Simulation summary

Formula, Symmetry, Case, Theory, Remark, Isotropic ¹¹⁹Sn hyperfine coupling a [MHz], Axial ¹¹⁹Sn hyperfine coupling b (A∥ = a + 2b) [MHz]
rutile stannic oxide, P42/mnm, "In replacing Sn neighboring Sb replacing Sn, charge +1, spin 1/2, about Cs symmetry, nucleus: Sn with 6 O at 2.07 to 2.08 Å, 3.7 Å from the atom with the most spin", DD-PBE0 on HSE06 geometries, the isotropic part lacks core polarization, 12.0, -0.45